compound	symmetry	functional	principal component of the electric field gradient at the vanadium site [×10²¹ V/m²]	asymmetry parameter of the electric field gradient at V	V quadrupolar coupling magnitude [MHz]	max. NQR freq. (V) [MHz]	principal component of the electric field gradient at the chromium site [×10²¹ V/m²]	asymmetry parameter of the electric field gradient at Cr
CrW$_6$V	Cmmm	r²SCAN	0.72	0.31	0.910	0.193	-0.47	0.49